DFT results

Within r²SCAN+rVV10, scandium(III) sulfide (R-3) is found to have a highest principal lattice thermal conductivity (LTC) at 300 K from an r2SCAN phonon BTE calculation of 5.54 W m⁻¹ K⁻¹.
Ca2Cu6As5 (I4/mmm) was studied in r²SCAN, harmonic, where its lowest zone-center optical phonon frequency from r2SCAN (imaginary modes shown as negative) equals -49 cm-1, its highest optical phonon frequency at the Gamma point calculated with r2SCAN without LO/TO splitting equals 223 cm-1, its softest cell-doubling zone-boundary phonon in r2SCAN (imaginary frequencies given as negative) equals -53 cm-1, its frequency of the most unstable phonon mode from r2SCAN (negative, or 0 if all modes are stable) equals -53 cm-1 and its phonon cutoff frequency from r2SCAN equals 231 cm-1.
Within r²SCAN, the (11-21) surface of CaAg2Zn3 (P6/mmm) is found to have a work function Φ of 3.75 eV.
orthorhombic magnesium germanium nitride was studied in AMSET without the carriers' screening of phonons (r²SCAN's bands fitted to HSE06's, with spin-orbit coupling), where its AMSET-calculated hole mobility μh at 900 K equals 2 cm2/V·s, its AMSET power factor S²σ at optimal hole doping at 900 K equals 4.0 μW/(cm K²), its AMSET thermopower at 900 K for 10¹⁹ cm⁻³ hole doping equals 518 μV/K, its peak p-type ZT at 900 K with an assumed lattice thermal conductivity equals 0.31, its AMSET-calculated p-type mobility at 900 K along the axis with the second-highest mobility equals 1 cm2/V·s and its 1/τ_POP (holes, pure crystal, 900 K) equals 341.7 per ps.
Nb2Se (C2/m) was studied in r²SCAN, where its shear modulus G equals 59 GPa and its elastic modulus (E) equals 155 GPa.
GaSiO3 (P-31m) (wavelength: 248) was studied in HSE06 with independent particles, at long wavelengths, where its zero-frequency refractive index n(0) from HSE06 bands in the IPA equals 1.75 and its static birefringence Δn (HSE06, IPA) equals 0.003.
cubic elpasolite Cs2NaTmCl6 was studied in r²SCAN, where its shear modulus G equals 13 GPa and its elastic modulus (E) equals 33 GPa.
Within r²SCAN+U, MgNi4O8 (R-3m) (remark: without scattering by spins) is found to have a r2SCAN+U phonon thermal conductivity in the a direction at 300 K from Boltzmann transport theory of 44.39 W m⁻¹ K⁻¹, a lattice contribution to the thermal conductivity along b at 300 K (Peierls–Boltzmann equation, r2SCAN with a Hubbard U correction) of 44.39 W m⁻¹ K⁻¹, a κL along c at 300 K (r2SCAN+U, phonon BTE) of 9.66 W m⁻¹ K⁻¹, a lattice thermal conductivity along the most conductive direction at 300 K (BTE, r2SCAN+U) of 44.39 W m⁻¹ K⁻¹ and a r2SCAN+U BTE mean phonon thermal conductivity at 300 K neglecting phonon-isotope scattering of 34.14 W m⁻¹ K⁻¹.
Sc5Rh (C2/m) was studied in Meep, on r²SCAN, where its photomask dense-line image contrast equals 93.1 % and its mask-induced best-focus difference between two pitches equals 12.3 nm.
Within r²SCAN with the coupling to phonons, Ti4CO (I41md) is found to have a linear specific heat coefficient γel (r2SCAN, incl. any SOC correction) of 6.72 mJ/(mol K²).
Mg2ZnSe2S (Cmc21) (temperature: 300, mass of: Zn, mass: 24.3) was studied in Boltzmann equation in r²SCAN+rVV10, with Zn's mass set to 24.3, where its wave-like tunneling fraction of the lattice thermal conductivity at 300 K from the Boltzmann transport equation in r2SCAN with the mass of one element altered equals 1.01 %, its four-phonon contribution to the total scattering rate of heat-carrying phonons at 300 K with one element's mass modified (BTE, r2SCAN) equals 11.3 %, its Λ50 at 300 K (phonon BTE, r2SCAN, mass of one element changed) equals 109.2 nm, its a-axis lattice thermal conductivity κ_lat at 300 K with mass substitution on one element (r2SCAN, phonon BTE) equals 9.62 W m⁻¹ K⁻¹, its b-direction κph at 300 K from the Peierls–Boltzmann equation at the r²SCAN level, with one element assigned a different atomic mass equals 10.95 W m⁻¹ K⁻¹ and its r²SCAN Boltzmann transport lattice thermal conductivity κ_lat along c at 300 K with an artificial mass for one element equals 11.73 W m⁻¹ K⁻¹.
Within GGA-PBEsol, Ru3Si7 (Im-3m) is found to have an enthalpy of formation of -0.45 eV atom⁻¹.
Sc6Ni2Si (Immm) was studied in r²SCAN, where its enthalpy of formation equals -0.43 eV atom⁻¹.
Within r²SCAN, BiSc4Te3 (R-3m) is found to have a bulk modulus B0 of 65 GPa.
Ga2GeTe (I-42d) was studied in r²SCAN (remark: the doped crystal may be unstable), where its r2SCAN λep at 0.1 e⁻/atom doping equals 0.72, its r2SCAN logarithmically averaged phonon energy ħω_log with 0.1 added electrons per atom equals 9.6 meV, its superconducting Tc from an anisotropic r2SCAN calculation with 0.1 extra electrons/atom equals 3.9 K and its Tc at 0.1 e/atom electron doping (r2SCAN) equals 3.8 K.
Within Boltzmann equation in r²SCAN, sphalerite (zinc sulfide) is found to have an off-diagonal fraction κOD/κL at 300 K (BTE, r2SCAN) of 1.07 %, a κL,max/κL,min at 300 K (r2SCAN, BTE) of 1.00, a smallest eigenvalue of the κL tensor at 300 K (r2SCAN-BTE) of 36.06 W m⁻¹ K⁻¹, a mean phonon Γ/ω (r2SCAN, 300 K) of 1.8 % and a κl,avg (300 K, phonon BTE, r2SCAN) of 36.06 W m⁻¹ K⁻¹. In the lab, ZnS (F-43m) shows a thermal conductivity of 0.26 W/(cm K) (zincblende, 300 K).
ZrGe2 (Cmcm) was studied in GGA-PBEsol, where its square-wire resistivity ρ (w = 8 nm, T = 300 K) equals 45.5 μΩ-cm.
Ag2SnTe2Se (Cc) was studied in HSE, where its calculated bandgap equals 0.29 eV.
Within r²SCANh, Cu2InAlS4 (I-4) is found to have a mean atomic volume of 19.8 Å³/atom.
BiInTe (Pbam) was studied in r²SCAN+rVV10, where its shear modulus G equals 12 GPa and its elastic modulus (E) equals 30 GPa.
Within Boltzmann equation in r²SCAN, BiSbO5 (P212121) is found to have an off-diagonal fraction κOD/κL at 300 K (BTE, r2SCAN) of 10.64 %, a κL,max/κL,min at 300 K (r2SCAN, BTE) of 1.23, a smallest eigenvalue of the κL tensor at 300 K (r2SCAN-BTE) of 2.10 W m⁻¹ K⁻¹, a mean phonon Γ/ω at 300 K (r2SCAN BTE) of 2.29 % and an orientationally averaged κ_lat at 300 K from r2SCAN of 2.3 W m⁻¹ K⁻¹.
Within r²SCAN, V3Co20B6 (Fm-3m) is found to have an enthalpy of formation of -0.19 eV atom⁻¹.
LiCo2S4 (Fd-3m) was studied in r²SCAN, from the Fermi surface, where its average plasma frequency equals 2.02 eV.
Within r²SCAN, RbSm3F10 (Fm-3m) is found to have a bulk modulus B0 of 90 GPa.